DFT results

- La2AgCuSb4 (space group P-4m2): LDA (remark: doubtful) density of states within about 0.4 eV of the Fermi energy 0.314 states/eV per atom
- Ca2Y2CAs2 (space group P-6m2), Se substituting for As, 12.5% Se: r2SCAN (remark: doubtful) density of states within about 0.4 eV of the Fermi energy 0.175 states/eV per atom
- NaZnF3 (space group Pnma), (001) surface, 5.4 Å film: HSE06@PBE E_vac − E_CBM 2.85 eV
- (110) GeSiO4 surface (space group C2221), t_film = 15.2 Å: HSE06@PBE calculated minimum direct band gap 6.037 eV
- InGaP2 (space group R3m), Hg substitutional on In (site 1 of 2), substituted fraction x = 1/8: LDA (remark: doubtful: it includes the strain energy of another functional's geometry) ΔE_sub 1.13 eV
- LuNiP (space group F-43m): PBEsol calculated E_g 0.52 eV
- Sn2Si3Ge5 (space group Cm): LDA density of states within about 0.4 eV of the Fermi energy 0.068 states/eV per atom
- Al2Se2ClBr (space group Pmm2), O substitutional on Br, at a (001) biaxial strain of -1.2% (ordered structure's axes), site fraction 1/4: PBE+D4 (remark: doubtful: it includes the strain energy of another functional's geometry) ΔE_sub -0.93 eV
- B3N2P (space group P3m1): r2SCAN density of states within about 0.2 eV of the Fermi energy 0.047 states/eV per atom
- gamma-TiAl: PBEsol ρ × λ parallel to the c axis 10.57 10⁻¹⁶ Ω m²
- (001) FeB surface (space group Cmcm), t_film = 7.4 Å: PBE net spin moment 0.68 Bohr magnetons per atom
- In (space group R-3m), neutral B at an interstitial site, supercell of 27 atoms: PBE displacement d_max of the most displaced host atom 0.088 angstrom
- AgInCl4 (space group P-1): PBE m_e* 0.48 m_e
- SiGe5C6 (space group P31m), (10-10) surface, 14.3 Å film: LDA (remark: doubtful: it includes the strain energy of another functional's geometry) surface energy per unit area 1.29 J/m²
- (010) Mg2SnS3 surface (space group Immm), t_film = 13.7 Å: HSE06 valence band maximum below the vacuum level 4.56 eV
- SnGe2S6 (space group C2): r2SCAN m_e* 0.47 m_e